Computed values

When C substituting for As at the As-terminated ErAs(001)/GaAs(001) interface (1.56·10¹⁴ at./cm²) is calculated with DFT (r2SCAN) (remark: the Fermi level reaches a band edge; an idealized interface; this method failed its lab check on Si and Ge), the shift of the electron barrier (doped less clean) is -0.02 eV.
When interfacial H interstitial, MoSi$_2$(001) on Si(110) (0.8·10¹⁴ at./cm²) is calculated with DFT (r2SCAN) (remark: an idealized interface; this method failed its lab check), the shift of the electron barrier (doped less clean) is -0.02 eV.
When Te in place of Ge at the interface of Al(001) on Ge(001) (1.55×10¹⁴ per cm²) is calculated with DFT (r2SCAN) (remark: a lone dopant may differ; an idealized interface; this method failed its lab check), the shift of the electron barrier (doped less clean) is -0.02 eV.
When Sc impurity at the Ni site of the NiSi$_2$(001)/Si(001) heterointerface (1.69·10¹⁴ at./cm²) is calculated with DFT (r2SCAN) (remark: another sort of site lies lower; the Fermi level reaches a band edge; a lone dopant may differ; an idealized interface; this method failed its lab check), the shift of the electron barrier (doped less clean) is -0.22 eV.